First-principles data

- Ca$_{2}$Co$_{4}$B$_{4}$ON (Cmmm): PET-OMat-S (machine-learned potential) lowest optical phonon frequency at Γ (imaginary shown as negative) 145.5 1/cm
- Sr-Ru-Ga compound Sr$_{2}$RuGa (R3m), at 3 GPa: r²SCAN (remark: without LO-TO splitting) ω$_{max}$(Γ) 266 1/cm
- Hf$_{2}$TiRu$_{3}$Fe$_{3}$Sn$_{3}$ (Imm2): GGA-PBEsol lowest optical phonon frequency at Γ (imaginary shown as negative) 111.9 1/cm
- aluminum nitride AlN, -3.6% (10-10) biaxial strain, out-of-plane dimension fixed: HSE calculated minimum direct band gap 6.208 eV [expt.: unstrained AlN (wurtzite, P63mc): band gap = 6.2 eV (298 K)]